CsTlO2 [R-3m], -2.25% biaxial strain in the (0001) plane / r²SCAN / ε⊥ (normal to the (0001) plane): 1.381 %